Computed values

* SrRh2Ge2 [I4/mmm]: r²SCAN+SOC (remark: The undoped crystal's own electrons and holes change the coefficient by 10 μV/K or more up to 10²¹ per cm³ at 300 K, up to 10²¹ at 600 K and up to 10²¹ at 900 K, and the second set's often at heavier doping and lower temperature too. Those values, of which some even have their sign reversed, hang on the overlap, and on giving electrons and holes the same relaxation time) thermopower S (undoped, T = 300 K) -1 μV/K, thermopower S (undoped, T = 600 K) -2 μV/K, thermopower S (undoped, T = 900 K) -2 μV/K
* η2-CuAl [C2/m], at 600 K: r²SCAN median free path of the heat carriers 20 nm, median v_g of heat-carrying phonons 3.4 km s⁻¹, τ_median of heat-conducting phonons 5.7 ps
* cubic AlPrO₃, p-type conduction: r²SCAN+SOC thermopower at 900 K for a doping level of 1e+18 cm⁻³ 810 μV/K, thermopower at 900 K for a doping level of 1e+19 cm⁻³ 612 μV/K, thermopower at 900 K for a doping level of 1e+20 cm⁻³ 415 μV/K, thermopower at 900 K for a doping level of 1e+21 cm⁻³ 228 μV/K
* ZnSr₂P₂ [Cmc2₁]: r²SCAN+rVV10 energy above the hull (EAH) 0.0 meV per atom, cohesive energy (E_coh) 3.65 eV atom⁻¹, ρ_calc 4.02 g/cc
* In₆Ba₄O₁₃ [Iba2]: r²SCAN single-axis rms displacement u_rms (Ba, 0 K) 0.037 Å, single-axis rms displacement u_rms (In, 0 K) 0.034 Å, single-axis rms displacement u_rms (O, 0 K) 0.063 Å
* Sr-åkermanite (MgSr₂Si₂O₇) [P-42₁m]: r²SCAN maximum e_33 over all directions 0.02 C/m2, max. longitudinal piezo coefficient d 0.1 pC/N, maximum shear piezoelectric coefficient d 2.6 pC/N, absolute value of the hydrostatic piezoelectric charge coefficient 0.0 pC/N, longitudinal piezoelectric g constant maximised over direction 1.0 mV m/N, square of the maximum thickness-mode electromechanical coupling factor 0.0 %
* AgTeO₄ [P2₁/c]: r²SCAN E_f -0.72 eV atom⁻¹
* Ag3FeV2O8 [C2/c]: r²SCAN+U isochoric specific heat capacity (298 K) 0.453 J/(g K)